{"compound": "rhombohedral Ti4Pd2Zn", "space_group": "R-3m", "method": "r2SCAN", "net magnetic moment [μB/atom]": 0.00}
{"compound": "orthorhombic NbPdSe5", "space_group": "Cmcm", "method": "r²SCAN+rVV10", "interband ε2 (0.5 eV)": 30, "interband ε2 (0.75 eV)": 27, "interband ε2 (1 eV)": 23, "interband ε2 (1.25 eV)": 19, "interband ε2 (1.5 eV)": 15, "interband ε2 (2 eV)": 14}